Calculated properties

compound, case, functional, remark, onset of the O K-edge absorption (where the cross-section reaches 0.25 Mb) [eV], centroid of the O K-edge absorption (over 528 to 548 eV) [eV], peak energy of the O K-edge absorption (the only peak) [eV]
underdense amorphous InGaZnO4 of density 4.75 g/cm³, "mean spectrum of 8 random O atoms, non-defective cell, melt-quench realization 1, spectrum broadened by 1 eV, photon energies calibrated using the experimental ZnO peak", r2SCAN with half a core hole, such values missed their lab check; a learned potential made the glass, 531.60, 538.78, 535.3
"amorphous multicomponent oxide with In, Ga and Zn cations in a mole ratio of 5:1:3", "O atom (neighbours Zn at 1.89 Å (which has 3 O), In at 2.18 Å (5 O), In at 2.27 Å (5 O), In at 2.27 Å (5 O); 2.61 Å from the defect) at an O vacancy (charge +2; the missing O was bonded to 2 In and 2 Zn; nearest metals Zn at 2.3 Å, In at 2.6 Å, Zn at 2.8 Å, In at 2.8 Å and Ga at 3.1 Å), 1 eV broadening applied, energy calibrant: measured ZnO peak", r2SCAN with a full core hole, such values missed their lab check; a learned potential made the glass; includes a lasting rearrangement of the glass, 531.99, 538.12, 533.3